Computed values

Compound & Symmetry & Case & Method & Remark & Result \\
\hline
Si$_{5}$C$_{3}$ & P-4m2, no. 115 & under 1.5 GPa & DFT (PBEsol) & doubtful & density of states N(E) averaged over approximately E$_{F}$ ± 0.2 eV 0.237 states/eV per atom \\
AgSnSb & P3m1, no. 156 & - & hybrid DFT (HSE06) & - & density of states N(E) averaged over approximately E$_{F}$ ± 0.2 eV 0.379 states/eV per atom; average electron speed at the Fermi level 12.01 10⁵ m/s \\